Computed values

MACE-MPA-0 (machine-learned potential) predicts that IrTiGe [P$\bar{6}$m2, #187] (remark: without LO-TO splitting) has a highest-frequency Γ mode without LO–TO splitting of 258 cm-1. DFT (PBEsol) predicts that AlGa$_{2}$P$_{2}$Sb [Cm, #8] (remark: without LO-TO splitting) has a highest-frequency Γ mode without LO–TO splitting of 424 cm-1.